DFT results

amorphous SiO2 surface with an OH density of 4.1 nm⁻², reaction O-H* + MoOF4 → O-MoOF3* + HF at a full inhibitor layer of (dimethylamino)trimethylsilane (bound by SiMe3(NMe2) + H* → SiC3H9* + C2H7N; 2.8 per nm²), 1.45 nm² supercell, gas pressure 10 Pa by transition-state theory on r2SCAN+rVV10 (remark: not checked against measurements; an unconfirmed saddle; one patch of a glass that a learned potential made; the slab has a lower form; with estimated vibrations) => base-10 logarithm of the per-site net rate in s⁻¹ at 250 °C, assuming no competing reactions -9.6, base-10 logarithm of the per-site net rate in s⁻¹ at 400 °C, assuming no competing reactions -7.8, base-10 logarithm of the per-site net rate in s⁻¹ at 550 °C, assuming no competing reactions -6.6